Within HSE, the (101) surface plane of palladium sulfide PdS (#131) (12.1 Å thick) is found to have an E_vac − E_CBM of 5.03 eV.

Within GGA-PBEsol, the (110) surface plane of potassium gold carbide KAuC2 (#123) (9.0 Å thick) is found to have an E_vac − E_CBM of 3.10 eV.

A (110) film of ZrPtZnIn (about 9 Å thick, with Al for the outermost In) was studied in HSEsol, where its E_vac − E_CBM equals 4.40 eV.

The (010) surface plane of SrCF (#12) (4.1 Å thick) was studied in r²SCAN+rVV10, where its E_vac − E_CBM equals 1.31 eV.

The (100) surface plane of mercury sulfide HgS (#59) (4.2 Å thick) was studied in GGA-PBEsol, where its E_vac − E_CBM equals 4.26 eV.

Within HSE, the (11-20) surface plane of potassium palladium nickel hydride K2PdNiH6 (#164) (5.6 Å thick) is found to have an E_vac − E_CBM of 1.56 eV.

Within r²SCAN, the (001) surface plane of lanthanum tungsten nitride La2WN4 (#70) (9.8 Å thick) is found to have an E_vac − E_CBM of 3.44 eV.

The (11-20) surface plane of rubidium cadmium iridium chloride RbCdIrCl6 (#149) (9.8 Å thick) was studied in HSE, where its E_vac − E_CBM equals 4.76 eV.

A sheet of HfMo2O8 was studied in SCAN, where its E_vac − E_CBM equals 5.44 eV.

Within EV93, the (11-20) surface plane of cesium potassium iodide Cs2KI3 (#164) (10.5 Å thick) is found to have an E_vac − E_CBM of 1.63 eV.

Within SCAN, the (101) surface plane of sodium rhenium oxide NaReO4 (#88) (9.8 Å thick) is found to have an E_vac − E_CBM of 3.36 eV.

The (001) surface plane of rubidium gold cadmium sulfide RbAuCdS2 (#54) (13.9 Å thick) was studied in HSE, where its E_vac − E_CBM equals 2.67 eV.